monoclinic HfO2, point defect Co_{i}, charge +1, spin 1, about Ci symmetry, nucleus: Hf with 7 O at 2.08 to 2.26 Å and 1 Co at 2.48 Å, 2.48 Å from the atom with the most spin, mean of 2 alike / HSE06 (remark: hardly checked against measurements for such a metal; the isotropic part lacks core polarization) / isotropic hyperfine coupling constant of ¹⁷⁷Hf: -6.26 MHz / axial part (A∥ − A_iso)/2 of the ¹⁷⁷Hf hyperfine tensor: -0.49 MHz
HfO4Zr in Pc, F_{O}-V_{O} complex, polar orthorhombic phase, Hf and Zr in alternate (001) planes, charge 0, spin 1/2, on the O site with 2 Hf and 1 Zr at a mean 2.11 Å and the O site with 2 Hf and 2 Zr at a mean 2.19 Å, about C1 symmetry, nucleus: Hf with 6 O at 2.07 to 2.38 Å, 3.27 Å from the atom with the most spin / HSE06 (remark: hardly checked against measurements for such a metal; the orbital term is left out, and may be large; the isotropic part lacks core polarization) / isotropic hyperfine coupling constant of ¹⁷⁷Hf: -5.16 MHz / axial part (A∥ − A_iso)/2 of the ¹⁷⁷Hf hyperfine tensor: 3.48 MHz
hafnon (HfO4Si), point defect Al_{Si}, charge +1, spin 1, about C2 symmetry, nucleus: Hf with 8 O at 2.05 to 2.29 Å, 2.19 Å from the atom with the most spin, mean of 2 alike / r2SCAN on HSE06 geometries (remark: a lower, rearranged state exists; the isotropic part lacks core polarization) / isotropic hyperfine coupling constant of ¹⁷⁷Hf: -6.97 MHz / axial part (A∥ − A_iso)/2 of the ¹⁷⁷Hf hyperfine tensor: -0.32 MHz
α-quartz O2Si in P3221, Hf_{Si}-V_{O} complex, charge +1, spin 1/2, about C1 symmetry, nucleus: Hf with 3 O at 1.88 Å, part of the defect, 3.02 Å from the atom with the most spin / PBEsol on HSE06 geometries (remark: this charge is never the stable one; the isotropic part lacks core polarization) / isotropic hyperfine coupling constant of ¹⁷⁷Hf: 383 MHz / axial part (A∥ − A_iso)/2 of the ¹⁷⁷Hf hyperfine tensor: 26.0 MHz